Computed values

PBEsol gives a neutral vacant N site (VN) in ordered Ga0.25Al0.75N in P-43m, No. 215 (32-atom supercell, referenced to the pure elements) a formation energy E_f of 5.34 eV.
PBEsol gives a neutral Sc vacancy in Sc4InN5 in I4/m (30-atom cell, from the pure elements) a formation energy E_f of 9.39 eV.
PBEsol predicts that a neutral O self-interstitial (O_i) in ordered Mg0.5Zn0.5O in P3m1, No. 156 (36-atom supercell, referenced to the pure elements) has a formation energy E_f of 1.55 eV.
SevenNet-0 (machine-learned potential) gives a neutral F self-interstitial (F_i) in cubic perovskite lithium barium fluoride (40-atom supercell, referenced to the pure elements) a formation energy E_f of 0.46 eV.
PET-OMAD-S (machine-learned potential) predicts that a neutral vacant Ge site (VGe) (next to 4 Pd, 2 Pt and 2 Si) in PtPdGeSi in Pm, No. 6 (32-atom supercell, referenced to the pure elements) has a formation energy E_f of 1.18 eV.
PBEsol gives a neutral O self-interstitial (O_i) in ordered Ge0.25Si0.75O2 in Cmmm, No. 65 (24-atom supercell, referenced to the pure elements) (remark: doubtful: it includes the strain energy of another functional's geometry) a formation energy E_f of 4.06 eV.
PBE gives a neutral vacant Al site (VAl) (site 1 of 4) in Al4N2SbP in Pm, No. 6 (32-atom supercell, referenced to the pure elements) a formation energy E_f of 0.71 eV.
LDA gives a neutral vacant O site (VO) in α-lithium metaaluminate (28-atom supercell, referenced to the pure elements) a formation energy E_f of 7.49 eV.